Simulation summary

ωB97X-D3(BJ) predicts that gaseous Sn(OtBu)4⁻ (doublet, anion of: tetrakis(tert-butoxo)tin) has a distance from the Sn centre to the nearest ligand O atom of 2.012 Å, a maximum Sn–O distance (central atom to ligand) of 2.106 Å, a minimum O-Sn-O angle of 91 deg and a largest ∠O–Sn–O of 169 deg.